DFT results

| compound | symmetry | functional | remark | DOS within ~0.4 eV of E_F [states/eV per atom] |
|---|---|---|---|---|
| Co₄Ni₄AsP₃ | I4mm, #107 | WC | doubtful: the average over energy may be far from the value at the Fermi level itself, and can even change the other way | 0.399 |